Computed values

DFT (PBEsol) gives InGaSTe2 (space group Cc) (-1.5% biaxial strain in the (001) plane) an elastic strain energy of 2.659 meV atom⁻¹ and a direction-averaged in-plane stress σip (positive for tension) of -0.993 GPa.